Simulation summary

Compound; Space group; Functional; Remark; Total magnetic moment per atom [μ_B/atom]
Ta2Pt3Se8; Pbam; DFT-r2SCAN; -; 0.00
Nb2CuBe2; P4/mbm; DFT-r2SCAN; -; 0.00
KCuHfSe3; Cmcm; r²SCAN+rVV10; -; 0.00
Na2Li7As3; P4/mmm; DFT-r2SCAN; -; 0.00
Na2PdPt2Se4; Fmmm; r²SCAN+rVV10; -; 0.00
Cd(N3)2; R-3m; DFT-r2SCAN; -; 0.00
KCuO2; Cmcm; DFT-r2SCAN; -; 0.00
K2CaMgH6; Fm-3m; DFT-r2SCAN; -; 0.00
Sc3NiC4; Immm; BEEF-vdW; -; 0.00
LiZnI5; P2; DFT-r2SCAN; -; 0.00
Ta2Pt2GaAl; R3m; DFT-HSE06; -; 0.00
FeAsS; P21; DFT-r2SCAN; -; 0.00
Na2W2O7; Cmce; DFT-r2SCAN; -; 0.00
YHf3S6; C2/m; DFT-r2SCAN; -; 0.00
AlVO4; C2/m; r²SCAN+rVV10; -; 0.00
CeYN2; I41/amd; DFT-r2SCAN; the magnetic order is undecided; 0.00
Li3MoF6; R32; r²SCAN+U; -; 0.00
LiNiO2; I41/amd; r²SCAN+U; -; 0.25
Sr2CoO3; C2/m; DFT-r2SCAN; the magnetic order is undecided; 0.33
TiSnPo; P4/nmm; r²SCAN+rVV10; -; 0.00
Sr4As2O; I4/mmm; DFT-PBEsol; -; 0.00
Ca3In4N2; I4/mmm; r²SCAN+rVV10; -; 0.00
SiSeS; I212121; DFT-r2SCAN; -; 0.00
HgCl2·H2O; P21; r²SCAN+rVV10; -; 0.00